Calculated properties

- ordered crystalline IGZO, interstitial Ag diffusion, q = +1: HSE06 hybrid DFT migration barrier along [0 1 0] 0.37 eV
- magnesium oxide, interstitial N diffusion, q = -1: RPA+ on HSE06's orbitals (remark: this method missed its lab check) 3D migration barrier 1.28 eV
- monoclinic zirconia, interstitial Mn diffusion, q = +2, unpaired electrons: 3: r2SCAN meta-GGA (remark: If the spin changes on the way, to 5 unpaired electrons, the barrier in r2SCAN could be as low as 2.84 eV; If the spin changes on the way, to 5 unpaired electrons, the barrier in HSE06 could be as low as 2.46 eV) migration barrier along [1 0 1] 3.13 eV, upper limit of the migration energy for three-dimensional diffusion 3.51 eV
- indium phosphide, interstitial Pd diffusion, q = 0: HSE06 hybrid DFT 3D migration barrier 0.58 eV
- diamond-cubic carbon, V_C-mediated B_C diffusion, q = -2, unpaired electrons: 1: HSE06 hybrid DFT (remark: In earlier runs, with the minimum in another orientation, r2SCAN's value in the smaller cell differed from the larger cell's by 0.24 eV; this method missed its lab check) 3D migration barrier 3.74 eV
- orthorhombic disilicon dinitride oxide, interstitial Sb diffusion, q = +1: r2SCAN meta-GGA migration barrier along [0 0 1] 1.00 eV
- gallium arsenide, interstitial B diffusion, q = +1: r2SCAN meta-GGA 3D migration barrier 0.74 eV
- corundum alumina, V_Al-mediated La_Al diffusion, q = -3: HSE06 hybrid DFT (remark: The lowest form has the vacancy as far from the guest as the definition allows, so they may repel, and be kept together only by the definition; this method missed its lab check) 3D migration barrier 2.67 eV
- GaN, Ti migration by the interstitial mechanism, wurtzite, charge +2, unpaired electrons: 2: RPA+ on HSE06's orbitals (remark: If the spin changes on the way, to 0 unpaired electrons, the barrier in r2SCAN could be as low as 1.26 eV; If the spin changes on the way, to 0 unpaired electrons, the barrier in HSE06 could be as low as 1.52 eV; this method missed its lab check) energy barrier for diffusion within the (0 0 1) plane 2.18 eV
- BeO, Na migration by the interstitial mechanism, wurtzite, charge +1: RPA+ on r²SCAN's orbitals (remark: this method missed its lab check) energy barrier for diffusion within the (0 0 1) plane 0.66 eV
- zinc oxide, interstitial C diffusion, q = +4: RPA+ on r²SCAN's orbitals (remark: this method missed its lab check) energy barrier for diffusion within the (0 0 1) plane 1.49 eV
- cation-ordered rock-salt lithium orthoniobate, Li vacancy migration, ion charge: 1, path: the easiest: r²SCAN on a learned potential's paths activation energy for migration 0.54 eV
- GeO2 [P3121], N migration by the vacancy mechanism, α-quartz, on O's site, paired with a vacancy of O, charge -1: HSE06 hybrid DFT (remark: At the highest saddle the closed shell isn't the lowest electronic state) 3D migration barrier 3.66 eV, highest transition state energy for dopant hopping 3.12 eV
- hexagonal boron nitride, interstitial H diffusion, q = -1: RPA+ on r²SCAN's orbitals (remark: this method missed its lab check) energy barrier for diffusion within the (0 0 1) plane 0.44 eV
- In2O3 [Pbcn], O migration by the vacancy mechanism, charge: -2, path: the easiest: HSE06 on a learned potential's paths activation energy for migration 0.85 eV
- ordered zinc-blende In0.5Ga0.5As, V_As-mediated P_As diffusion, q = +1: RPA+ on r²SCAN's orbitals (remark: r2SCAN's gap at that k-point is only 0.44 eV in one structure, and the RPA is unsure at small gaps; this method missed its lab check) energy barrier for diffusion within the (0 0 1) plane 2.46 eV
- indium monosulfide [Pnnm, #58], interstitial S diffusion, path: the easiest: HSE06 on a learned potential's paths activation energy for migration 1.04 eV
- HfO2, C migration by the interstitial mechanism, polar orthorhombic, charge +4: RPA+ on r²SCAN's orbitals (remark: this method missed its lab check) migration barrier along [0 0 1] 0.81 eV
- zinc-blende boron arsenide, interstitial Co diffusion, q = 0, unpaired electrons: 1: HSE06 hybrid DFT 3D migration barrier 1.40 eV
- μ-Co6Nb7, Co vacancy migration, path: the easiest: r²SCAN on a learned potential's paths activation energy for migration 1.57 eV
- rutile titanium dioxide, interstitial Ag diffusion, q = +1: r2SCAN meta-GGA (remark: this method missed its lab check) migration barrier along [0 0 1] 0.48 eV
- Ag3SbS4 [I-42m], Ag migration by the vacancy mechanism, charge: 1, path: the easiest: HSE06 on a learned potential's paths activation energy for migration 0.44 eV
- SiO2, V migration by the interstitial mechanism, α-quartz, charge +2, unpaired electrons: 3: HSE06 hybrid DFT (remark: this method missed its lab check) migration barrier along [0 0 1] 0.43 eV
- ordered zinc-blende Si0.5Ge0.5, interstitial P diffusion, q = +1: r2SCAN meta-GGA 3D migration barrier 0.45 eV
- Ge, N migration by the interstitial mechanism, diamond-cubic, charge +1: HSE06 hybrid DFT (remark: The final single points moved r2SCAN's barrier by -0.13 eV, so it depends on the k-points, or on which electronic state a run finds) 3D migration barrier 0.90 eV
- rock-salt sodium iodide, Na vacancy migration, q = -1: HSE06 hybrid DFT migration energy for a nearest-neighbour jump of 4.57 Å 0.47 eV
- CdTe [F-43m], Fe migration by the interstitial mechanism, zinc-blende, charge +1, unpaired electrons: 3: r2SCAN meta-GGA (remark: The search reached its limit of time before it had tried every likely hop, so a lower path is likelier than usual) 3D migration barrier 0.30 eV
- delta-Ni2Al3 [P-3m1], Al migration by the interstitial mechanism, path: the easiest: r²SCAN on a learned potential's paths activation energy for migration 0.66 eV
- ZnTe [F-43m], W migration by the interstitial mechanism, zinc-blende, charge 0, unpaired electrons: 4: HSE06 hybrid DFT (remark: The search reached its limit of time before it had tried every likely hop, so a lower path is likelier than usual) 3D migration barrier 0.85 eV
- Ga2O3, Ga migration by the vacancy mechanism, β-phase, charge -3: RPA+ on r²SCAN's orbitals (remark: not checked against measurements) migration energy for a next-nearest-neighbour jump of 3.11 Å 2.44 eV
- zircon lutetium orthovanadate, Lu vacancy migration, ion charge: 3, path: the easiest: HSE06 on a learned potential's paths activation energy for migration 2.25 eV
- rhombohedral lithium tantalate, Li vacancy migration, q = -1: HSE06 hybrid DFT (remark: not checked against measurements) migration energy for a nearest-neighbour jump of 3.75 Å 1.19 eV